lanthanum copper sulfide La2CuS4 (space group #14) / r²SCAN / mean phonon frequency (La) 106 cm-1 / mean phonon frequency (Cu) 126 cm-1 / mean phonon frequency (S) 227 cm-1
BaSrCaMoO6 (space group F-43m) / r²SCAN / largest electrons' part of the Pockels coefficient 0.13 pm/V / refractive index 2.09
Na3BiO4 (space group P2/c) / r²SCAN / highest phonon frequency 592 cm-1 / highest longitudinal phonon frequency at gamma 592 cm-1 / mean phonon frequency 287 cm-1 / Debye temperature of the mean phonon frequency 550 K / widest phonon gap 0 cm-1 / zero point energy 53.3 meV/atom
Tl2SrSe2O8 (space group #166), free carriers (electrons) / r2SCAN + spin-orbit coupling / Seebeck coefficient at 600 K (doping 1e+18 per cm³) -579 μV/K / Seebeck coefficient at 600 K (doping 1e+19 per cm³) -382 μV/K / Seebeck coefficient at 600 K (doping 1e+20 per cm³) -195 μV/K / Seebeck coefficient at 600 K (doping 1e+21 per cm³) -83 μV/K
B-Ta2O5 (space group #15) / r²SCAN / vibrational free energy (50 K) 71 meV/atom / vibrational free energy (100 K) 69 meV/atom / vibrational free energy (200 K) 61 meV/atom / vibrational free energy (298 K) 45 meV/atom / vibrational free energy (600 K) -39 meV/atom / vibrational free energy (1000 K) -205 meV/atom
KCoPO4·H2O (space group #7) / r2SCAN+U / rms displacement at 298 K (K, a) 0.120 Å / rms displacement at 298 K (K, b) 0.140 Å / rms displacement at 298 K (K, c) 0.127 Å / rms displacement at 298 K (Co, a) 0.093 Å / rms displacement at 298 K (Co, b) 0.090 Å / rms displacement at 298 K (Co, c) 0.086 Å
Mn3(AsO4)2 (space group P21/c) / r2SCAN+U and HSE06 / electronic permittivity 3.19 / ionic permittivity 9.32 / refractive index 1.79 / birefringence 0.038 / reflectance below the gap 0.080 / electronic polarisability 17.1 Å³ per formula unit
AlCuSeS (space group #24) / r²SCAN / rms displacement along one axis at 298 K (Cu) 0.126 Å / rms displacement along one axis at 298 K (Al) 0.092 Å / rms displacement along one axis at 298 K (Se) 0.092 Å / rms displacement along one axis at 298 K (S) 0.091 Å